RuF adsorbed on N-precovered Ru(0001) with 5.9 N atoms per nm², 1.02 nm² cell
functional: rev-vdW-DF2
remark: this method missed its lab check on clean surfaces
formation energy (against Ru(s), HF(g) and H2(g)): 0.81 eV
change in adsorption energy from the clean surface (positive if weaker): 0.56 eV

SiN adsorbed on Ni-terminated δ-Ni2Si(100) (axes b < a < c)
functional: RPBE//rev-vdW-DF2
remark: the same calculation in rev-vdW-DF2 missed its lab check
formation energy (against NH3(g), SiH4(g) and H2(g)): 0.62 eV

interstitial H in non-crystalline InGaZnO4, mean over sites, Fermi level at the conduction band minimum, against ½H2
functional: DD-PBE0
remark: a learned potential made the glass; not checked against measurements
formation energy (charge +1): -0.30 eV
formation energy (charge -1, counting only the hydride at -1): 0.69 eV

Mo(111) with adsorbed cyclo-CH2CH2CH2CHCHCH
functional: rev-vdW-DF2
remark: this method missed its lab check
formation energy (against CH4(g) and H2(g)): 3.92 eV

TiCl on the silicon-terminated (021) surface of C49-phase TiSi2 (lattice parameters a < c < b)
functional: r2SCAN+rVV10//rev-vdW-DF2
remark: the same calculation in rev-vdW-DF2 missed its lab check
formation energy (against Ti(s), HCl(g) and H2(g)): -2.85 eV

CCHCHC adsorbed on Rh(211)
functional: rev-vdW-DF2
remark: this method missed its lab check
formation energy (against CH4(g) and H2(g)): 3.69 eV

CH3C(CH2)NC(CH3)NC(CH2)CH2 adsorbed on the Cu (111) facet
functional: RPBE//rev-vdW-DF2
remark: the same calculation in rev-vdW-DF2 missed its lab check
formation energy (against CH4(g), NH3(g) and H2(g)): 12.16 eV

CH2CNCH adsorbed on Al-terminated RuAl(100)
functional: optB88-vdW//rev-vdW-DF2
remark: the same calculation in rev-vdW-DF2 missed its lab check
formation energy (against CH4(g), NH3(g) and H2(g)): 4.02 eV

CHCHCHC adsorbed on the Ir (211) facet
functional: RPBE//rev-vdW-DF2
remark: the same calculation in rev-vdW-DF2 missed its lab check
formation energy (against CH4(g) and H2(g)): 4.49 eV

H_O (one H on an O site) in amorphous In-Ga-Zn oxide with In:Ga:Zn = 3:1:1, mean over sites, Fermi level at the conduction band minimum, against ½O2 and ½H2
functional: HSE06 (relaxed in HSE06)
remark: a learned potential made the glass; not checked against measurements; some of its traps are shallow in r2SCAN, and may ionise in a larger cell
formation energy (charge -1): 4.70 eV

Ni(C2H5)Cl adsorbate on the Al/Ni-terminated NiAl(110) facet
functional: rev-vdW-DF2
remark: this method missed its lab check
formation energy (against Ni(s), CH4(g), HCl(g) and H2(g)): 0.53 eV

V_O near the SiO2/Si(110) interface, 3.4 Å into the amorphous SiO2 from interface 2, at a site bonded to 2 Si, Fermi level at the VBM of Si, against O2 molecules
functional: r²SCAN
remark: one site in one model; probably a metastable form; not checked against measurements
formation energy (charge +1): 6.67 eV

self-trapped holes (a peroxide at charge +2) in amorphous In-Ga oxide (In:Ga = 1:2), on atoms within a few Å of an O site at the top of the valence band, originally bonded to Ga at 1.84 Å, Ga at 1.88 Å, Ga at 1.96 Å, Fermi level at the conduction band minimum, against the perfect film
functional: DD-PBE0
remark: a learned potential made the glass; not checked against measurements, and a related check on crystals missed; a single hole may be bound too weakly; one site in one model
formation energy (charge +1): 2.86 eV